r2SCAN on HSE06 geometries gives an aluminum–oxygen divacancy in theta-Al2O3 (charge 0, spin 1/2, on the Al site with 4 O at a mean 1.77 Å and the O site with 3 Al at a mean 1.83 Å, about Cs symmetry, nucleus: Al with 4 O at 1.73 to 1.80 Å, 3.37 Å from the atom with the most spin, mean of 2 alike) a quadrupole coupling constant CQ(²⁷Al) of 7.51 MHz and a Voronoi spin population of the atom of 0.000 electrons.